Simulation summary

At the GGA-PBEsol level, the (11-20) surface of RhCo (space group R-3m) (5.2 Å film) shows an average nearest-neighbor distance of 2.447 Å, a slab thickness between the outermost nuclei of 3.847 Å and a shortest interatomic distance of 2.413 Å.